First-principles data

[r2SCAN+rVV10 shifted to the HSE06 gap] trigonal ytterbium diiodide (space group P-3m1): n∞ = 1.98, high-frequency dielectric constant = 3.94, index of refraction at 589 nm = 2.07, zero-frequency electronic birefringence Δn(0) = 0.099, optical birefringence at 589 nm = 0.148, reciprocal dispersive power = 13
[r²SCAN] BiCoSe (space group P213): Se 4p orbital occupancy per atom = 4.5, normalized first moment of the occupied Se 4p projected density of states about the VBM = -3.83 eV